We ran r2SCAN on Sc3MgO [Cm] and found that its G-modulus is 43.0 GPa, its E is 108 GPa, its lateral contraction ratio ν is 0.26, its density ρ is 2.96 g cm⁻³, its hydrostatic bulk modulus is 73.5 GPa and its elastic anisotropy (universal index) is 0.12.